Calculated properties

amorphous oxide with a metal composition of In:Ga:Zn = 3:1:2, O atom (bonded to 2 In and 2 Zn; 2.58 Å from the defect) at an O vacancy with one H 3.3 Å away (charge -1; as H on metal; the missing O was bonded to 3 In and 1 Zn; the metals nearest to the vacant site are In at 1.7 Å, In at 2.1 Å, In at 2.5 Å, In at 2.7 Å and Zn at 3.7 Å) by r²SCAN (remark: not checked against measurements; a learned potential made the glass; it may ionize in a larger cell; metals trap two of the electrons, and in HSE06 such forms are almost never as stable as charge +1; without the cell's charged background, about 0.2 eV higher per unit of positive charge; with the core hole its sign may differ) => O 1s XPS binding energy shift (initial-state approximation) referenced to the mean of all O sites in the defect-free film 0.07 eV, initial-state oxygen 1s core-electron binding energy minus that of the same atom without the defect 0.04 eV
dissociation of adsorbed SiH3Br into adsorbed SiH3 and Br on Mo/Si-terminated tetragonal MoSi2(110) by rev-vdW-DF2 (remark: not checked against measurements) => energy change of the surface reaction, each species adsorbed on its own -0.12 eV